In2SeS in R3m by PET-OMAD-S+D3(BJ) (machine-learned potential) => lowest zone-center optical phonon frequency (negative if imaginary) 39.95 1/cm
NbAsO5 in P4/nmm by MACE-MPA-0 (machine-learned potential) => lowest zone-center optical phonon frequency (negative if imaginary) -63.70 1/cm
AlNbO<sub>4</sub> (aluminum orthoniobate) in Cmmm, +1% [001] uniaxial strain by SevenNet-l3i5 (machine-learned potential) => lowest zone-center optical phonon frequency (negative if imaginary) -109.6 1/cm
Sc<sub>2</sub>LaS<sub>4</sub>Cl in P4/mmm by DFT-r2SCAN => lowest zone-center optical phonon frequency (negative if imaginary) 48.51 1/cm
CdZnSe2 in P3m1 by PBE+D3 => lowest zone-center optical phonon frequency (negative if imaginary) 38.06 1/cm
NiCoFeCr in Pmm2 by MACE-MPA-0 (machine-learned potential) => lowest zone-center optical phonon frequency (negative if imaginary) 110.9 1/cm
Li<sub>2</sub>SbNbO<sub>6</sub> in R-3 by MACE-MPA-0 (machine-learned potential) => lowest zone-center optical phonon frequency (negative if imaginary) 140.0 1/cm
SnLi<sub>2</sub>N<sub>2</sub> in P-3m1, shear strain of +3.38% between the [0001] and [1-100] directions by r²SCAN+rVV10 => lowest zone-center optical phonon frequency (negative if imaginary) 256.9 1/cm
PtMoTi<sub>2</sub>Si<sub>4</sub> in Pm by PET-MAD-S 1.6 (machine-learned potential) => lowest zone-center optical phonon frequency (negative if imaginary) 88.68 1/cm
Ga<sub>6</sub>P<sub>5</sub>As in C222 by PET-OMat-S (machine-learned potential) => lowest zone-center optical phonon frequency (negative if imaginary) 85.76 1/cm
SiGe in I-4m2, +2% uniaxial strain along [110] by Tersoff (force field) => lowest zone-center optical phonon frequency (negative if imaginary) 142.8 1/cm
HgPbSeTe in R3m by SevenNet-0 (machine-learned potential) => lowest zone-center optical phonon frequency (negative if imaginary) 18.84 1/cm